Formula & System & Theory & Remark & Shortest bond length between an Cl atom of the adsorbate and an Ga atom of the surface [Å] & Shortest bond length between an B atom of the adsorbate and an F atom of the surface [Å] & Largest adsorption-induced change in B-Cl bond length [Å] \\
\hline
BCl$_3$ on the GaN(0001) surface with three F atoms per four top-layer Ga & molecular adsorption, coverage 0.95 nm⁻² & r²SCAN+rVV10 & the slab has an unscreened polarization field; a bond of the surface opens & 2.36 & 1.41 & 0.193 \\